DFT results

Compound	Space group	Functional	Nearest neighbours (Cu–O) [Å]	Nearest neighbours (Ga–O) [Å]	Nearest neighbours (Sb–O) [Å]	Nearest neighbours (Ca–O) [Å]
CaCu₃Ga₂Sb₂O₁₂	Pn-3	r2SCAN+U	1.97	1.98	1.98	2.63